DFT results

transition-state theory on r²SCAN+rVV10 (no better than guessing on published processes) gives the initial uptake of MoOCl4 with no inhibitor on bare molybdenum (Mo(110)) versus amorphous HfO$_{2}$ with F at 6.7 per nm² (precursor at 10 Pa) (remark: this method missed its lab check on sticking probabilities; first steps on ideal surfaces, not a film's selectivity; one patch of a glass that a learned potential made; the slab has a lower form; this approach missed its lab check on selectivity; uptake on Mo(110) may be too high; uptake on fluorinated HfO2 may be too low) a lg of the Mo(110)/fluorinated HfO$_{2}$ uptake rate ratio at 250 °C of 0.1.